Computed values

Task: estimate the transition-state theory on HSE06-D3(BJ)//r²SCAN+rVV10 with a ωB97M-V cluster correction result for the reaction SiCl4(g) → SiCl3* + Cl* (dissociative adsorption) at the two atoms of one dimer (bare Ge and bare Ge) on otherwise H-covered Ge(001)-2×1 (2.56 nm² cell) (remark: r2SCAN+rVV10 missed its lab check on barriers).
Answer: log10 of the rate of crossing the barrier in s⁻¹ (from the gas at 1 Torr, per free site, 300 °C) 0.6, log10 of the rate of crossing the barrier in s⁻¹ (from the gas at 1 Torr, per free site, 400 °C) 0.8, log10 of the rate of crossing the barrier in s⁻¹ (from the gas at 1 Torr, per free site, 500 °C) 0.9, log10 of the rate constant of crossing the barrier in s⁻¹ (from the adsorbed state, 300 °C) 6.7, log10 of the rate constant of crossing the barrier in s⁻¹ (from the adsorbed state, 400 °C) 7.5 and log10 of the rate constant of crossing the barrier in s⁻¹ (from the adsorbed state, 500 °C) 8.1

Task: estimate the r²SCAN+rVV10 result for tetragonal (P42/nmc) Hf0.5Zr0.5O2 with Ti on 6.25% of the cation sites (clamped to the polar phase's (111) plane at -1% biaxial strain, in its own lowest orientation, one quasi-random Hf15Zr15Ti2O64 cell) (remark: the tetragonal cell is distorted, and is tetragonal only on average).
Answer: volume per cation site 33.52 Å³ and mean in-plane stress (positive if tensile) 0.0 GPa

Q: What does HSE06 on r²SCAN geometries give for a Ga atom (bonded to 5 O at 1.85 to 2.13 Å) in low-density amorphous InGaZnO₄ (5.24 g/cm³) (defect-free, melt-quenched sample 4) (remark: such values missed their lab check; a learned potential made the glass)?
A: The quadrupole coupling C_Q of ⁷¹Ga is 20.4 MHz.

Task: estimate the HSE06 ΔSCF on r²SCAN geometries result for a hydroxyl's O at interstitial H (charge -1; with two electrons trapped on metals) in amorphous In-Ga-Zn oxide (In:Ga:Zn = 2:1:3) (remark: a learned potential made the glass; without the cell's charged background, about 0.2 eV higher per unit of positive charge; most sites may ionize in a larger cell; most sites include a lasting rearrangement of the glass; most sites are probably less stable than at charge +1).
Answer: core-level O 1s binding-energy shift (relative to its element's mean in the defect-free film, mean over 8 sites) 0.80 eV, core-level O 1s binding-energy shift (relative to its element's mean in the defect-free film, lowest of 8 sites) -0.12 eV and core-level O 1s binding-energy shift (relative to its element's mean in the defect-free film, highest of 8 sites) 1.36 eV

Q: What does DFT-LDA give for rock-salt GaN doped with 66.7 at.% Sc (cation basis) (0 GPa, Sc₃₂Ga₁₆N₄₈ quasirandom supercell, single configuration)?
A: The lattice constant a is 4.359 Å.

Q: What does r²SCAN+rVV10 give for the reaction Ge2H6(g) → GeH3* + GeH3* (dissociative adsorption) at the two atoms of one dimer (bare Si and bare Si) on H-passivated Si₀.₂₅Ge₀.₇₅(001)-2×1, except at the reaction site (surface cell area 2.51 nm²) (remark: one random arrangement of the alloy)?
A: The Ge-Si distance at the transition state (a bond that the reaction forms, shorter of two) is 2.75 Å, the Ge-Si distance at the transition state (a bond that the reaction forms, longer of two) is 2.96 Å, the Ge-Ge distance at the transition state (a bond that the reaction breaks) is 2.62 Å and the lower bound on the transition state's imaginary frequency is 214 cm-1.

Task: estimate the HSE06 on r²SCAN+rVV10 geometries result for rs-GaN with 6.25% Ge and 2.08% charge-compensating vacancies on the cation sites (0 GPa, Ga₄₄Ge₃N₄₈ quasirandom supercell, single configuration) (remark: not checked against measurements).
Answer: highest filled level relative to the wurtzite phase's (aligned at the anions) -1.00 eV and lowest empty level relative to the wurtzite phase's (aligned at the anions) -1.22 eV

Task: estimate the HSE06 hybrid DFT result for a Ge_Si-N_O pair in alpha-quartz silica (charge 0, spin 1/2, about C1 symmetry, nucleus: N with 1 Si at 1.71 Å and 1 Ge at 1.80 Å, part of the defect and with the most spin).
Answer: net p spin on the atom (in its PAW sphere) 0.559 electrons

Task: estimate the harmonic transition-state theory on RPBE//rev-vdW-DF2 result for the elementary step CCNH₂* + * → CNH₂* + C* on Co(0001).
Answer: log10 of the forward rate constant in s⁻¹ (200 °C) 1.5, log10 of the forward rate constant in s⁻¹ (300 °C) 3.5, log10 of the forward rate constant in s⁻¹ (400 °C) 4.8 and log10 of the backward rate constant in s⁻¹ (300 °C, per site at unit coverages) 5.7

Q: What does r2SCAN meta-GGA give for an In atom (bonded to 5 O; 2.85 Å from the defect) at interstitial H (charge +1; as a hydroxyl; nearest metals In at 2.6 Å, In at 2.6 Å, In at 2.7 Å, In at 2.8 Å and In at 2.8 Å) in non-crystalline In-Zn oxide of metal composition In:Zn = 1:1 (remark: not checked against measurements; a learned potential made the glass; includes a lasting rearrangement of the glass; without the cell's charged background, about 0.2 eV higher per unit of positive charge; with the core hole its sign may differ)?
A: The initial-state In 1s binding-energy shift (relative to its element's mean in the defect-free film) is 0.29 eV and the initial-state In 1s binding-energy shift (relative to the same atom without the defect) is -0.19 eV.

Q: What does scalar-relativistic MP2 give for a neutral V atom interacting with a neutral La atom in vacuum (collision: head-on, energy: CM frame, electronic state: lowest found) (remark: not checked against measurements)?
A: The distance of closest approach (at 100 eV) is 1.087 Å, the distance of closest approach (at 300 eV) is 0.855 Å, the distance of closest approach (at 1000 eV) is 0.613 Å and the distance of closest approach (at 3000 eV) is 0.4386 Å.

Task: estimate the r²SCAN with HSE06 band edges result for the Nᵢ defect in HZO (HfZrO₄) in #4 (ordered compound, μi set to the pure elements) (remark: a lower state may be missing; not checked against measurements).
Answer: formation energy with Fermi level in mid gap 4.46 eV and most stable charge with Fermi level in mid gap -1 e